Simulation summary

We ran PBEsol on r2SCAN geometries on amorphous TiSi with one Ti atom replaced by Bi (mean of the per-site values) (remark: not checked against measurements; a learned potential made the glass; some hops end in hardly any well; some hops differ from the host atom's; only 2 sites gave a value; sites were chosen for an easy hop of the host's atom) and found that its activation energy of the vacancy hop relative to Ti's own (barrier difference less binding) is -0.60 eV.
We ran RPBE on r2SCAN geometries on amorphous TiB2 with one Ti atom replaced by B (mean of the per-site values) (remark: not checked against measurements; a learned potential made the glass; some hops don't start from their lowest state; some hops differ from the host atom's; some hops end in hardly any well; only 2 sites gave a value; sites were chosen for an easy hop of the host's atom) and found that its activation energy of the vacancy hop relative to Ti's own (barrier difference less binding) is -0.83 eV.
When amorphous Ru50Ti50 with one Ti atom replaced by Pd (mean of the per-site values) is calculated with r2SCAN meta-GGA (remark: this method missed its lab check; a learned potential made the glass; only 1 site gave a value; sites were chosen for an easy hop of the host's atom), the activation energy of the vacancy hop relative to Ti's own (barrier difference less binding) is -0.14 eV.